Computed values

Within PBEsol on rescaled r²SCAN geometries, brittle cleavage on a (10-10) plane containing an interstitial hydrogen layer in hexagonal aluminium nitride (space group P6<sub>3</sub>mc, No. 186) (wurtzite, 3.24 H atoms/nm² (1 per 2 primitive surface cells), charge-neutral supercell, cleaved across an interlayer spacing of 1.79 Å, both faces terminated by Al and N) (remark: not checked against measurements; may depend on the slab's thickness) is found to have a relaxed ΔW<sub>sep</sub> per H atom (bulk-to-surface E<sub>seg</sub>, negative if embrittling) of -2.96 eV, a relaxed (W<sub>sep</sub> − W<sub>sep</sub>,pure)/W<sub>sep</sub>,pure of -32.5 % and a relaxed cleavage energy (sum over both faces) of 3.16 J/m².
Tricarbonyl(trimethylenemethane)ruthenium adsorbed on a full inhibitor layer of trimethoxy(propyl)silane (bound by Si(nPr)(OMe)3 → SiC5H13O2* + CH2O* + ½ H2; 2.0 per nm²) on bare Mo(110) slab (lateral cell area: 1.54 nm²) was studied in r²SCAN+rVV10 (remark: not checked against measurements), where its adsorption energy for molecular (undissociated) adsorption, negative if favorable equals -0.69 eV.
Within transition-state theory on HSE06-D3(BJ)//r²SCAN+rVV10, the reaction O-GaEt2* + NH3 → O-GaEt(NH2)* + C2H6 (co-reactant's ligand exchange; following O-H* + GaEt3 → O-GaEt2* + C2H6; the grafted Ga is bonded to one O and one OH of the surface) on α-cristobalite SiO2(101) with 4.9 single silanols per nm² (1.63 nm² cell) (remark: r2SCAN+rVV10 missed its lab check on barriers) is found to have a log10 k (s⁻¹) for barrier crossing from the adsorbed state, 400 °C of 3.2.
Within r²SCAN+rVV10//rev-vdW-DF2, the CH<sub>3</sub>N adsorbate on the Hf/N-terminated HfN(100) facet (remark: the same calculation in rev-vdW-DF2 missed its lab check; the program warned about an electronic state) is found to have a formation energy referenced to gas-phase CH<sub>4</sub>, NH<sub>3</sub> and H<sub>2</sub> of 0.57 eV.